DFT results

With PBE+D3, we obtain for Ca2AsCl in P3m1 (+3% biaxial strain in the (0001) plane) an E_strained − E_unstrained of 11.02 meV atom⁻¹ and an avg. in-plane stress (+ = tension) of 1.899 GPa.